Simulation summary

orthorhombic C9H11ClCuN6 (Pmn2_1, orthorhombic) by r2SCAN+rVV10 → bulk over shear modulus 2.38, longitudinal sound speed 3.97 km/s, transverse sound speed 2.06 km/s, mean sound speed 2.31 km/s, Debye temperature 316 K, minimum lattice thermal conductivity 0.95 W/(m K)
orthorhombic SrBr2 (Pnma, orthorhombic) by r2SCAN+rVV10 → bulk over shear modulus 2.14, longitudinal sound speed 3.06 km/s, transverse sound speed 1.64 km/s, mean sound speed 1.84 km/s, Debye temperature 169 K, minimum lattice thermal conductivity 0.34 W/(m K)
monoclinic Bi3InS6 (P2_1/m, monoclinic) by r2SCAN+rVV10 → bulk over shear modulus 1.75, longitudinal sound speed 3.15 km/s, transverse sound speed 1.79 km/s, mean sound speed 1.99 km/s, Debye temperature 204 K, minimum lattice thermal conductivity 0.44 W/(m K)
triclinic C12H16Cl2N2Si (P-1, triclinic) by r2SCAN+rVV10 → bulk over shear modulus 2.12, longitudinal sound speed 3.83 km/s, transverse sound speed 2.06 km/s, mean sound speed 2.30 km/s, Debye temperature 321 K, minimum lattice thermal conductivity 0.97 W/(m K)